DFT (r2SCAN) predicts that Ti2TaCo6Ge3 (P-3m1) has a net magnetic moment μ of 0.58 Bohr magnetons per atom. DFT (r2SCAN) gives SmMo2Al4 (I4/mmm) (remark: 4f moments left out) a net magnetic moment μ of 0.00 Bohr magnetons per atom. DFT (r2SCAN) gives Cd2CrVO6 (P2_1/c) a net magnetic moment μ of 0.00 Bohr magnetons per atom. DFT (PBEsol) gives CsTiF4 (P4/mmm) (remark: the magnetic order is undecided) a net magnetic moment μ of 0.17 Bohr magnetons per atom.